Calculated properties

single N atom inserted into amorphous Ta<sub>50</sub>N<sub>32</sub>O<sub>18</sub>, cell average, transition state limiting the easiest long-range path by r²SCAN (remark: a learned potential made the glass) → minimum N–host separation 1.98 angstrom, N coordination number 3.7